Computed values

ZnPbP8 (space group P4/nmm) | DFT (r2SCAN) | density 3.85 g/cm^3 | energy above the convex hull of competing phases 34 meV per atom | cohesive energy per atom 3.24 eV atom⁻¹
Sr₂GeB₂O₇ (space group P4̄2₁m) | DFT (r2SCAN) | density 4.56 g/cm^3 | cohesive energy per atom 6.05 eV atom⁻¹